DFT results

At the DFT-r2SCAN level, Ni in place of Ti at the (011) twin boundary in C54-phase TiSi2 (0.88 solute atoms nm⁻², cell setting with a shortest and c longest) (remark: not checked against measurements) shows an energy of segregation from the same kind of site in bulk TiSi2 to the most stable site (negative if bound) of -0.10 eV.